DFT results

At the PBEsol level, LuLaN2 (R-3m) shows a formation energy per atom of -1.57 eV atom⁻¹.

According to rVV10, Ti4PtS5Se5 (No. 156) has a formation energy per atom of -1.08 eV atom⁻¹.